Simulation summary

aqueous conversion of [Y(C6H5O2)(H2O)6]²⁺ (dodecahedral, singlet, ligand bound by 1 phenolic O and 1 phenolic OH, protonated at coordinated phenolic O) to [Y(C6H5O2)(H2O)7]²⁺ (square antiprismatic, singlet, ligand bound by 1 phenolic O, protonated at phenolic O), balanced by liquid water; ligand, in any protonation state: catecholate by ωB97M-V/SMD//B3LYP-D4 with no outer waters (remark: not checked against measurements) -> ΔG° at 25 °C 12.3 kJ mol⁻¹
short-circuited Al(111)/wurtzite Al0.67Sc0.33N(0001)/Al(111) capacitor, 8 cation planes thick, ordered alloy with zigzag chains of the rarer cation, fcc Al strained to fit the film, abrupt single-domain model, polarized from bottom to top, with one N vacancy in the layer of cation plane 7 from the bottom, one per 55 Å², neutral cell, planes counted from the interface that the polarization points away from by r2SCAN+rVV10 (remark: not checked against measurements; an electrode reconstructed) -> out-of-plane polar displacement of cations relative to anions in cation layer 1 0.46 Å, out-of-plane polar displacement of cations relative to anions in cation layer 2 0.48 Å, out-of-plane polar displacement of cations relative to anions in cation layer 3 0.49 Å, out-of-plane polar displacement of cations relative to anions in cation layer 4 0.48 Å, out-of-plane polar displacement of cations relative to anions in cation layer 5 0.48 Å, out-of-plane polar displacement of cations relative to anions in cation layer 6 0.47 Å
hydroxylated anatase TiO2(001) at a terminal OH coverage of 4.7 nm⁻², surface O atom (bonded to Ti, and to Ti of the adsorbate; accepting an H bond from O; 0.1 Å above the adsorbate-free surface's top heavy atom) beside the adsorbed product of the step O-H* + Ti(C5Me5)(OMe)3 → O-Ti(C5Me5)(OMe)2* + MeOH, surface coverage 0.78 nm⁻² by PBEsol ΔSCF on r2SCAN+rVV10 geometries (remark: its lab check passed, but had no case like this; the real surface's full reconstruction is left out; the product may have lower forms) -> EB(O 1s) (adsorbate-free surface E_vac = 0, calibrated to one experimental line) 535.73 eV, O 1s binding energy shift relative to the substrate peak 0.05 eV
gas-phase ion-pair formation e⁻ + PhCF3 → C7H5F2⁺ (SMILES F[C](F)c1ccccc1) + F⁻ + e⁻, parent molecule: trifluoromethylbenzene by CCSD(T)//ωB97X-D3(BJ) (remark: not checked against measurements) -> thermodynamic threshold (T = 0 K) 8.71 eV